Calculated properties

transition-state theory on rev-vdW-DF2//r2SCAN+rVV10 gives the reaction Ru(EtCp)(dmpd) → C14H19Ru* + H* (by C-H scission; Ru(EtCp)(dmpd) = (2,4-dimethylpentadienyl)(ethylcyclopentadienyl)ruthenium) at a full inhibitor layer of 3-hexyne (bound by hexyne → C6H9* + ½ H2; 2.7 per nm²), less one molecule per cell, on clean Cu(111) (10 Pa gas pressure, 1.48 nm² cell) (remark: not checked against measurements; an unconfirmed saddle; assumes that the H is carried off; the inhibitors move aside, over an unknown barrier; with estimated vibrations) a base-10 logarithm of the per-site net rate in s⁻¹ at 150 °C, assuming no competing reactions of -10.7, a base-10 logarithm of the per-site net rate in s⁻¹ at 250 °C, assuming no competing reactions of -8.8 and a base-10 logarithm of the per-site net rate in s⁻¹ at 350 °C, assuming no competing reactions of -7.5.